With TASK on r²SCAN geometries, we obtain for heavily doped GaAs (F-43m) with 1.56% substitution of Ga by Ca ([Ca] = 3.4×10²⁰ cm⁻³) (periodic array of neutral dopants, at the undoped r2SCAN lattice, no spin-orbit coupling) (remark: not checked against measurements) a shift on doping of the lowest level into which the valence band edge splits of -0.353 eV, a spectral weight of the lowest level into which the valence band edge splits of 8 %, a shift on doping of the second-lowest level into which the valence band edge splits of 0.046 eV and a spectral weight of the second-lowest level into which the valence band edge splits of 90 %.

With PW6B95-D3(BJ)//ωB97X-D3(BJ), we obtain for the gas-phase protolysis Rh(EtCp)(cod) + CH3OH → Rh(CH3O)(cod) + EtCpH (EtCpH: 1-ethylcyclopentadiene, cod: 1,5-cyclooctadiene) (remark: the same calculation in ωB97M-V missed its lab check on transition metals' reaction enthalpies) a reaction enthalpy at 298 K of 162.6 kJ/mol.

Calculations on the aqueous cleavage of the Si-O bond of Si(NH2)(OH)2-OSiH3 (a cluster model of silicon oxynitride) by water (helped by NH3) (3 further explicit waters, etchant at 1 mol/L, an alternative to the lowest path found, associative path) with LC-ωPBE-D3(BJ)/SMD//B3LYP-D4 (remark: this method missed its lab check) yield a Gibbs energy barrier at 25 °C (largest rise from the reactants or any minimum reached first) of 63.8 kJ/mol.

Calculations on an O atom (bonded to 3 In and 1 Zn; 2.76 Å from the defect) at an O vacancy (charge +2; the missing O was bonded to 3 In; nearest metals In at 2.2 Å, In at 2.4 Å, In at 2.7 Å, Zn at 2.9 Å and In at 3.4 Å) in amorphous In-Zn oxide (In:Zn = 5:1) with r2SCAN (remark: such values missed their lab check; a learned potential made the glass) yield a quadrupole coupling C_Q of ¹⁷O of 2.80 MHz and a field-gradient asymmetry η of 0.76.